DFT results

DFT-r2SCAN run on LaCu3Al5 (space group Cmcm) finished: color coordinate L* = 82, colour parameter a* = 0.00, b* = 0.00, C*ab = 0.00
DFT-r2SCAN run on Pr2InGe2 (space group P4/mbm) finished: color coordinate L* = 78, colour parameter a* = 2, b* = 1, C*ab = 2
DFT-r2SCAN run on Al8 Rh1 Sc2 (space group P4/mmm) finished: color coordinate L* = 80, colour parameter a* = 0.00, b* = -2, C*ab = 2
DFT-r2SCAN run on Ba3 Cu1 Pt8 (space group R3m) finished: color coordinate L* = 79, colour parameter a* = -1, b* = 8, C*ab = 8